Calculated properties

With HSE06 hybrid DFT, we obtain for RhAl3S6 (R-3) a calculated electronic band gap of 2.03 eV. With HSE03, we obtain for NiAu3 (1 1 0) (P4/mmm) (4.1 Å film) a calculated electronic band gap of 0.00 eV.